Computed values

Compound & Symmetry & Functional & ħω_p [eV] & Root-mean-square Fermi velocity [×10⁵ m/s] & ρ·λ [×10⁻¹⁶ Ω m²] & Minimum plasma frequency [eV] & Maximum plasma frequency [eV] & ρλ product along the best axis [×10⁻¹⁶ Ω m²] \\
\hline
Sc$_{6}$Ir$_{5}$Ge & #71 & DFT (r2SCAN) & 3.66 & 5.81 & 22.7 & 3.46 & 3.79 & 21.7 \\
AgBi6S9 & C2/m & r2SCAN+rVV10 & 2.34 & 6.65 & 65.7 & 0.29 & 3.75 & 26.9 \\
Cu$_{2}$MgO$_{4}$ & #74 & DFT (r2SCAN) & 1.89 & 2.03 & 29.9 & 0.81 & 2.28 & 20.5 \\
Zr4Nb2C3S3 & C2/c & DFT (r2SCAN) & 3.85 & 4.73 & 17.0 & 2.16 & 4.54 & 12.5 \\
La3Rh6Ge5 & Pmmn & DFT (r2SCAN) & 2.53 & 3.45 & 28.2 & 2.08 & 3.14 & 19.4 \\
Sc7Au2Se2 & Imm2 & DFT (r2SCAN) & 2.27 & 2.48 & 26.1 & 1.00 & 3.63 & 10.8 \\
Rh2InAs & P21/c & DFT (r2SCAN) & 3.34 & 4.12 & 20.0 & 2.25 & 4.44 & 12.0 \\
Pt$_{9}$Cu$_{2}$Au & #123 & DFT (r2SCAN) & 5.44 & 4.37 & 8.36 & 5.14 & 5.59 & 8.07 \\
Y$_{2}$Pd$_{4}$InSi$_{3}$ & #115 & DFT (r2SCAN) & 5.07 & 6.19 & 12.2 & 4.69 & 5.25 & 11.2 \\
Cu$_{3}$AuAl$_{2}$ & #12 & DFT (r2SCAN) & 6.35 & 9.93 & 12.5 & 5.62 & 6.93 & 10.8 \\
V$_{6}$CrRh & #65 & DFT (r2SCAN) & 4.02 & 3.45 & 11.6 & 3.85 & 4.15 & 10.9 \\
Ti8C2N & C2/m & DFT (r2SCAN) & 2.46 & 2.23 & 19.4 & 2.28 & 2.69 & 16.3 \\
YCo$_{3}$ & #166 & DFT (r2SCAN) & 3.10 & 2.51 & 16.4 & 3.03 & 3.23 & 15.8 \\
CaZn$_{6}$Ga$_{2}$ & #123 & DFT (r2SCAN) & 6.63 & 10.9 & 12.7 & 6.41 & 7.07 & 11.2 \\
Mg$_{3}$Pt$_{2}$ & #12 & DFT (r2SCAN) & 5.50 & 7.92 & 13.6 & 5.19 & 5.72 & 12.8 \\
Ca4PtAg2 & R-3m & DFT (r2SCAN) & 3.50 & 5.07 & 22.0 & 3.29 & 3.60 & 20.6 \\